First-principles data

## ScMn4Ca4O11 [P1, No. 1]
r²SCAN+U results
enthalpy of formation: -2.74 eV per atom